Formula & Symmetry & System & Method & Remark & Result \\
\hline
monoclinic InGaZnO$_4$ & P2/m, monoclinic & Co$_{\mathrm{Ga}}$ defect, Ga and Zn ordered in rows, charge 0, spin 2, about Cs symmetry, nucleus: Zn with 4 O at 1.98 to 2.01 Å, 3.34 Å from the atom with the most spin, mean of 2 alike & PBEsol on HSE06 geometries & the isotropic part lacks core polarization & isotropic ⁶⁷Zn hyperfine coupling a 1.93 MHz; axial ⁶⁷Zn hyperfine coupling b (A∥ = a + 2b) 0.45 MHz \\
fluorinated beta-Ga$_2$O$_3$(010), 11.6 F/nm² & - & ligand transfer F* + Ga(CH3)3 → CH3* + GaF(CH3)2, which hands CH3 to a top Ga atom (originally bonded to 3 F and 2 O), A = 1.37 nm² per surface cell & RPBE//r2SCAN+rVV10 & not checked against measurements; a ligand has nearly transferred in the adsorbed state; the surface is metastable, as it has a lower form & adsorption energy before reaction (negative if bound) 0.08 eV \\